{"compound": "tetragonal ordered Ta0.5Nb0.5Ru3", "space_group": "P4/mmm, no. 123", "method": "DFT (PBEsol)", "formation energy from the elements [eV/atom]": -0.2}